Computed values

[r²SCAN+U] strontium neptunium hafnium oxide SrNpHfO6 in P-31c, trigonal: enthalpy of formation = -3.36 eV atom⁻¹
[r2SCAN] intermetallic Zr3Cu3Al2 in P-62m, hexagonal: enthalpy of formation = -0.29 eV atom⁻¹
[r2SCAN] CaCO3 in P21: enthalpy of formation = -2.42 eV atom⁻¹ [experiment: CaCO3 (calcite, R-3c): formation enthalpy = -1206.9 kJ/mol (298 K)]
[r2SCAN] Lu2Ge2O7 (lutetium digermanate) in P-1, triclinic: enthalpy of formation = -2.79 eV atom⁻¹